Calculated properties

BaSn2SeI4 (space group I4/mcm) by r2SCAN+rVV10 -> highest hole effective mass in any crystal direction 33.28 m0, splitting between the top two valence bands at the VBM 0.00 eV, minimum interband spacing to the next-higher band over near-edge electron states 0.10 eV, closest approach in energy of the top valence band to the next lower band around the VBM 0.00 eV
PbMgAu2S4 (space group I-4, #82) by r2SCAN+rVV10 -> atomic volume 24 Å³/atom
TlTaF6 (space group R-3) by r2SCAN -> density ρ 6.35 g cm⁻³
BiTaOF6 (space group Pnma, #62) by r2SCAN -> enthalpy of formation -3.0 eV atom⁻¹
K2CuAs (space group Cmcm, #63) by r2SCAN+rVV10 -> static dielectric constant 10
Li2BaSrBi2 (space group P-3m1, #164) by r2SCAN with spin-orbit coupling -> signed inversion gap at the r2SCAN level (positive if normal, negative if inverted) 0.60 eV
SrHgO2 (space group R-3m, #166) by r2SCAN -> enthalpy of formation -1.9 eV atom⁻¹
BiSeI (space group P2_1/m, #11) by derived from perturbation theory for the dielectric response (r2SCAN) -> in-plane optical anisotropy Δn 0.082
Ba6AgInN2 (space group P-6m2, #187) by r2SCAN -> density ρ 5.04 g cm⁻³, crystal binding energy relative to isolated atoms 3.22 eV atom⁻¹, N(E_F) 0.657 per eV per atom
NiBe2Zn (space group Fm-3m, #225) by phonons alone in r2SCAN, at 300 K -> electronic mean free path ℓ at T = 300 K calculated with r²SCAN 10.8 nm
LiAlS2 (space group Pna21) by r2SCAN+rVV10 -> enthalpy of formation -1.5 eV atom⁻¹
Cs5AuBi2 (space group R-3m) by HSE06 -> calculated E_g 1.1 eV
Cd2AlSbSe2 (space group Imm2, #44) by HSE06 -> calculated smallest valence-to-conduction band separation at the same k-point 1.42 eV, density ρ 5.09 g cm⁻³, energy relative to the most stable decomposition products -1 meV/atom
CaGa2As2O7 (space group R32, #155) by the Bethe-Salpeter equation (on r2SCAN's bands, from G0W0's gap) -> calculated first bright exciton energy (based on the G0W0 gap) 5.48 eV
CsTlBr2 (space group Amm2, #38) by r2SCAN+rVV10 -> net spin moment 0.0 Bohr magnetons per atom
Bi2SnSe4 (space group R-3m, #166) by r2SCAN+rVV10 -> atomic volume 28 Å³/atom